Task: estimate the DFT (r2SCAN) result for Ti at the Σ5 (001) twist grain boundary in fcc Cu (replacing the most tightly squeezed copper atom, one solute atom for every 0.64 nm²) (remark: this method missed its lab check).
Answer: segregation energy from a substitutional site in bulk Cu (negative if bound) 0.04 eV